Calculated properties

Compound & Space group & Case & Method & Remark & Ionisation energy [eV] & lab value \\
\hline
In$_{2}$PbF$_{4}$ & I4/mmm & sheet, thickness 1 layer & vdW-DF3-opt1 & - & 5.46 & - \\
Cd$_{2}$ZnTe$_{3}$ & C2 & (100) facet, 6.7-Å-thick slab & HSE06 & - & 5.77 & - \\
Ba$_{2}$AuP & R3m & (11-20) facet, 4.6-Å-thick slab & PBEsol & - & 3.06 & - \\
CuHg$_{2}$BS$_{4}$ & I-4 & (100) facet, 10.9-Å-thick slab & PBEsol & - & 5.59 & - \\
Rb$_{3}$OI & P6$_{3}$/mmc & (11-20) facet, 15.4-Å-thick slab & MS-PBEl & - & 1.59 & - \\
Ba$_{4}$SiCl$_{4}$ & C2/m & (001) facet, 9.7-Å-thick slab & r2SCAN+D3(BJ)-ATM & - & 2.69 & - \\
ScSbO$_{4}$ & P2$_{1}$/c & (001) facet, 7.9-Å-thick slab & PBEsol & - & 6.78 & - \\
Sn$_{2}$GeSiO$_{8}$ & Imm2 & (100) facet, 9.7-Å-thick slab & MS-PBEl & - & 7.24 & - \\
B2PSb & R3m & (11-20) surface, 6.9 Å film & r2SCAN & - & 5.29 & - \\
La$_{2}$S$_{3}$ & C2/m & (010) facet, 18.9-Å-thick slab & vdW-DF3-opt1 & - & 5.16 & - \\
InPO$_{4}$ & I-4 & (100) facet, 5.2-Å-thick slab & LDA & - & 8.38 & - \\
BaPdO$_{3}$ & C2/m & (010) facet, 8.4-Å-thick slab & r2SCAN+D3(BJ) & - & 5.16 & - \\
Ca$_{2}$N$_{2}$S & C2/c & (010) facet, 3.9-Å-thick slab & LDA & - & 3.10 & - \\
KScS$_{2}$ & R-3m & (11-20) facet, 9.5-Å-thick slab & TASK & - & 4.51 & - \\
Ga$_{2}$AlNP$_{2}$ & I-4m2 & (100) facet, 3.6-Å-thick slab & PBEsol & - & 5.27 & - \\
CdZnSSe & Pmn21 & (110) surface, 14.0 Å film & PBEsol+D3(BJ) & - & 5.82 & - \\
Ga$_{3}$Al$_{2}$P$_{3}$Sb$_{2}$ & R3m & (11-20) facet, 4.0-Å-thick slab & HSE06 & - & 5.84 & - \\
CaZrO$_{3}$ & Cmcm & (010) facet, 10.3-Å-thick slab & PBEsol & - & 3.21 & - \\
SrHOBr & P63mc & (11-20) surface, 8.3 Å film & HSE06 & - & 7.01 & - \\
Ga$_{2}$AlAsSe$_{3}$ & Cm & (010) facet, 5.8-Å-thick slab & WC & doubtful: the cell's symmetry or starting geometry may have kept it from a lower structure & 4.97 & - \\
CsI$_{2}$Br & Pnma & (010) facet, 13.1-Å-thick slab & PBEsol+D3(BJ) & - & 5.79 & - \\
ZnSe & R3m & (11-20) facet, 10.0-Å-thick slab & HISS & - & 6.69 & ZnSe (F-43m): ionisation energy = 6.82 eV (vacuum-cleaved surface) \\
Al$_{2}$GeTe & I-42d & (110) facet, 19.0-Å-thick slab & HSE06 & - & 5.20 & - \\
K2S2O5 & P21/m & (010) surface, 9.2 Å film & HISS & - & 6.97 & - \\
CsNaPo & P4/nmm & (100) surface, 13.4 Å film & HSE06 & - & 4.10 & - \\
LaPtI & P-3m1 & sheet, 2 monolayers & r2SCAN+D3(BJ) & - & 5.34 & - \\
InGaPAs & Pmm2 & (010) surface, 18.3 Å film & LDA & - & 4.97 & - \\
K2PdF3Br & Amm2 & (010) surface, 9.9 Å film & HSE06 & - & 6.07 & - \\
HfSSe & C2/m & sheet, thickness 1 layer & rVV10 & - & 5.91 & - \\
BaZnCl$_{4}$ & Pbcn & (001) facet, 6.8-Å-thick slab & PBEsol & - & 7.78 & - \\
LaFI2 & - & sheet & HSE06 & - & 7.19 & - \\
KBiSe$_{2}$ & R3m & (11-20) facet, 4.2-Å-thick slab & HLE16 & - & 5.68 & - \\